Calculated properties

According to HISS, the Eu-Hg compound EuHg (Pm$\bar{3}$m) has a density of states N(E) averaged over approximately E$_F$ ± 0.2 eV of 0.484 states/eV per atom, a spin polarization near the Fermi level of 1.22 % and a largest on-site spin moment of 7.001 Bohr magnetons.